rhombohedral Ge2Si2C [No. 160], +2.4% biaxial strain in the (0001) plane, other dimensions held by LDA → DOS within ~0.2 eV of EF 0.102 states/eV per atom, strain energy Es 12.71 meV atom⁻¹, half-trace of the in-plane stress tensor (compression negative) 5.159 GPa
monoclinic CsBiN [No. 12], +2% biaxial strain in the (010) plane, other dimensions held by r²SCAN → DOS within ~0.2 eV of EF 0.590 states/eV per atom, strain energy Es 2.376 meV atom⁻¹, half-trace of the in-plane stress tensor (compression negative) 0.480 GPa
tetragonal IrB [No. 129] by WC → DOS within ~0.2 eV of EF 0.326 states/eV per atom, Fermi-surface average of vF 5.276 10⁵ m/s
tetragonal ScZrSi2Bi2 [No. 99] by WC → DOS within ~0.2 eV of EF 0.473 states/eV per atom
IrPdCuAl [F-43m], +1% uniaxial strain along [110] by GAM → DOS within ~0.2 eV of EF 0.381 states/eV per atom, Fermi-surface average of vF 5.309 10⁵ m/s, strain energy Es 0.944 meV atom⁻¹, uniaxial stress σ (positive in tension) 2.387 GPa
cubic Mg2NiAu [No. 225] by LDA → DOS within ~0.2 eV of EF 0.400 states/eV per atom, Fermi-surface average of vF 8.492 10⁵ m/s
orthorhombic CaIr2B2 [No. 70] by HSE06 → DOS within ~0.2 eV of EF 0.102 states/eV per atom
trigonal TiAlSi [No. 153] by HSE06 → DOS within ~0.2 eV of EF 0.470 states/eV per atom
rhombohedral Zr2VMo2 [No. 166] by BLYP → DOS within ~0.2 eV of EF 1.258 states/eV per atom
trigonal CaAu2AgZn2 [No. 164], -3% biaxial strain in the (0001) plane by GGA-PBEsol → DOS within ~0.2 eV of EF 0.372 states/eV per atom, strain energy Es 18.07 meV atom⁻¹, half-trace of the in-plane stress tensor (compression negative) -5.452 GPa
TiNiGe [P-6m2] by MS-B86bl → DOS within ~0.2 eV of EF 0.644 states/eV per atom, Fermi-surface average of vF 3.113 10⁵ m/s
tetragonal KRh2P2 [No. 139] by HISS → DOS within ~0.2 eV of EF 0.198 states/eV per atom
hexagonal Ru5Al [No. 189], on the lattice of Cu5Al by rev-vdW-DF2 → DOS within ~0.2 eV of EF 1.061 states/eV per atom
cubic Bi2Pd [No. 225] by HSE06 → DOS within ~0.2 eV of EF 0.296 states/eV per atom, Fermi-surface average of vF 9.864 10⁵ m/s
cubic Au [No. 229] by r2SCAN+SOC → DOS within ~0.2 eV of EF 0.281 states/eV per atom, Fermi-surface average of vF 14.06 10⁵ m/s
Y6AlSn [P4/mmm] by LDA → DOS within ~0.2 eV of EF 1.281 states/eV per atom
tetragonal Ta2W5 [No. 139] by HSE06 → DOS within ~0.2 eV of EF 0.321 states/eV per atom
cubic MgTiCuZn [No. 216], at 20 GPa by r²SCAN → DOS within ~0.2 eV of EF 0.445 states/eV per atom, Fermi-surface average of vF 4.773 10⁵ m/s
tetragonal Si5CGe4 [No. 119] by r²SCAN → DOS within ~0.2 eV of EF 0.029 states/eV per atom
cubic VW [No. 221] by LAK → DOS within ~0.2 eV of EF 0.880 states/eV per atom, Fermi-surface average of vF 5.391 10⁵ m/s, direction-averaged Drude plasma frequency 7.453 eV, ρ0λ averaged over transport directions 5.777 10⁻¹⁶ Ω m²
monoclinic ScAsS2 [No. 15] by LAK → DOS within ~0.2 eV of EF 0.196 states/eV per atom
VNb3 [Fm-3m] by HSE06 → DOS within ~0.2 eV of EF 1.236 states/eV per atom, Fermi-surface average of vF 5.537 10⁵ m/s
VTaGe4 [C2/m] by r²SCAN → DOS within ~0.2 eV of EF 0.336 states/eV per atom
tetragonal Co2PtNiAl2 [No. 99] by r²SCAN → DOS within ~0.2 eV of EF 0.513 states/eV per atom, spin polarisation near the Fermi level -13.36 %, maximum spin magnetic moment on a single atom 1.688 μB
hexagonal TaGe2 [No. 180], +1.5% shear strain between [0001] and [1-100] by HSE06 → DOS within ~0.2 eV of EF 0.308 states/eV per atom, strain energy Es 1.294 meV atom⁻¹, shear stress component 1.730 GPa
tetragonal Zn2ScPd3 [No. 123] by optB88-vdW → DOS within ~0.2 eV of EF 0.312 states/eV per atom
tetragonal Ti8Pd [No. 139] by GGA-PBEsol → DOS within ~0.2 eV of EF 1.728 states/eV per atom
tetragonal Au3Cu [No. 139], -2.4% biaxial strain in the (100) plane by r2SCAN+D4 → DOS within ~0.2 eV of EF 0.275 states/eV per atom, Fermi-surface average of vF 11.61 10⁵ m/s, strain energy Es 3.296 meV atom⁻¹, half-trace of the in-plane stress tensor (compression negative) -1.812 GPa
rhombohedral VPbO2 [No. 166] by LDA+U → DOS within ~0.2 eV of EF 0.121 states/eV per atom, spin polarisation near the Fermi level 27.94 %, maximum spin magnetic moment on a single atom 1.842 μB
AlB2-type HfB2 by HSE06 → DOS within ~0.2 eV of EF 0.078 states/eV per atom
rhombohedral Nb5W2 [No. 166] by r2SCAN+rVV10 → DOS within ~0.2 eV of EF 0.961 states/eV per atom
Si4GeC3 [P-43m] by LDA → DOS within ~0.2 eV of EF 0.134 states/eV per atom